First-principles data

r2SCAN+rVV10 run on free-standing (110) slab of tetragonal (P42/nmc) Hf0.5Zr0.5O2 with 12 cation layers, pristine surface, alternating planes of hafnium and zirconium, indexed using lattice parameters 3.6, 3.6 and 5.2 Å (remark: not checked against measurements; it may have no barrier to the lower form; only metastable) finished: surface stress along the 5.06 Å cell edge (tensile positive) = 2.39 N/m, in-plane surface stress normal to the 5.06 Å lattice vector (positive = tensile) = 7.70 N/m, absolute in-plane shear surface stress parallel to the 5.06 Å cell edge = 0.81 N/m